Calculated properties

removal of NH$_{2}$ from gaseous GeF$_{2}$(NH$_{2}$) to leave GeF$_{2}$ by B2GP-PLYP-D3(BJ)//ωB97X-D3(BJ) (remark: not checked against measurements) => bond dissociation energy at 0 K 1.36 eV
gas-phase dissociation Zr(NMe2)(OH) → Zr(OH) + NMe2 by r2SCAN-D4//ωB97X-D3(BJ) (remark: not checked against measurements; a ground state's spin is unsure) => bond dissociation energy at 0 K 3.73 eV
gas-phase dissociation SiH3CH2SiH2Me → SiH3CH2SiH2 + CH3, parent molecule: 1,3-disilabutane by PBE0-D3(BJ)//ωB97X-D3(BJ) (remark: not checked against measurements) => bond dissociation energy at 0 K 3.65 eV
removal of one hydrogen atom from an isolated SiH$_{3}$(NH$_{2}$) molecule to leave SiH$_{2}$(NH$_{2}$) by B2GP-PLYP-D3(BJ)//ωB97X-D3(BJ) (remark: not checked against measurements) => bond dissociation energy at 0 K 3.76 eV
gas-phase dissociation WCl5(NCMe) → WCl5 + MeCN, NCMe: acetonitrile by ωB97M-V//ωB97X-D3(BJ) (remark: not checked against measurements) => bond dissociation energy at 0 K 0.81 eV
the gas-phase dissociation ZnEt(iPr) → ZnEt + iPr by r2SCAN-D4//ωB97X-D3(BJ) (remark: not checked against measurements) => bond dissociation energy at 0 K 2.33 eV
the gas-phase dissociation YCl2(OMe) → YCl2 + OCH3 by ωB97M-V//ωB97X-D3(BJ) (remark: not checked against measurements) => bond dissociation energy at 0 K 5.06 eV
gas-phase dissociation GaF3(thf) → GaF2(thf) + F, thf: tetrahydrofuran by B2GP-PLYP-D3(BJ)//ωB97X-D3(BJ) (remark: not checked against measurements) => bond dissociation energy at 0 K 5.63 eV
gas-phase dissociation AlF3(OMe2) → AlF2(OMe2) + F by r2SCAN-D4//ωB97X-D3(BJ) (remark: not checked against measurements) => bond dissociation energy at 0 K 6.98 eV
gas-phase dissociation MeC≡CMe → CH3CCCH2 + H, parent molecule: 2-butyne by CCSD(T)//ωB97X-D3(BJ) (remark: not checked against measurements) => bond dissociation energy at 0 K 3.86 eV
removal of one hydrogen atom from an isolated TiHCl molecule to leave TiCl by ωB97M-V//ωB97X-D3(BJ) (remark: not checked against measurements) => bond dissociation energy at 0 K 2.85 eV
gas-phase dissociation GeH2(iBu) → GeH(iBu) + H by PBE0-D3(BJ)//ωB97X-D3(BJ) (remark: not checked against measurements) => bond dissociation energy at 0 K 2.39 eV
gas-phase dissociation GaMe(OAc) → GaMe + OAc by PBE0-D3(BJ)//ωB97X-D3(BJ) (remark: not checked against measurements) => bond dissociation energy at 0 K 3.00 eV
gas-phase dissociation BCl3(SMe2) → BCl2(SMe2) + Cl by PBE0-D3(BJ)//ωB97X-D3(BJ) (remark: not checked against measurements) => bond dissociation energy at 0 K 4.62 eV
the gas-phase dissociation AuMe2(PMe3) → AuMe2 + PMe3 by r2SCAN-D4//ωB97X-D3(BJ) (remark: not checked against measurements) => bond dissociation energy at 0 K 1.18 eV
removal of one chlorine atom from an isolated GeH$_{2}$FCl molecule to leave GeH$_{2}$F by ωB97M-V//ωB97X-D3(BJ) (remark: not checked against measurements) => bond dissociation energy at 0 K 4.18 eV
removal of one chlorine atom from an isolated SiCl$_{2}$(NiPr$_{2}$) molecule to leave SiCl(NiPr$_{2}$) by PBE0-D3(BJ)//ωB97X-D3(BJ) (remark: not checked against measurements) => bond dissociation energy at 0 K 2.87 eV
the gas-phase dissociation RuEt(CO) → Ru(CO) + C2H5 by PBE0-D3(BJ)//ωB97X-D3(BJ) (remark: not checked against measurements) => bond dissociation energy at 0 K 2.38 eV
the gas-phase dissociation FSO3H → SO2(OH) + F, parent molecule: fluorosulfonic acid by B2GP-PLYP-D3(BJ)//ωB97X-D3(BJ) (remark: not checked against measurements) => bond dissociation energy at 0 K 4.42 eV
the gas-phase dissociation CHF2 → CF2 + H by PBE0-D3(BJ)//ωB97X-D3(BJ) (remark: not checked against measurements) => bond dissociation energy at 0 K 2.90 eV
gas-phase dissociation GeMe3(NMe2) → GeMe2(NMe2) + CH3 by r2SCAN-D4//ωB97X-D3(BJ) (remark: not checked against measurements) => bond dissociation energy at 0 K 2.96 eV
removal of one fluorine atom from an isolated WF$_{2}$Cl$_{2}$ molecule to leave WFCl$_{2}$ by ωB97M-V//ωB97X-D3(BJ) (remark: not checked against measurements) => bond dissociation energy at 0 K 5.03 eV
vapor-phase elimination of atomic H from IrHCl₃ to give IrCl₃ by CCSD(T)//ωB97X-D3(BJ) (remark: not checked against measurements) => bond dissociation energy at 0 K 2.65 eV
gas-phase dissociation TaCl3(OMe) → TaCl2(OMe) + Cl by ωB97M-V//ωB97X-D3(BJ) (remark: not checked against measurements; spin-contaminated) => bond dissociation energy at 0 K 4.21 eV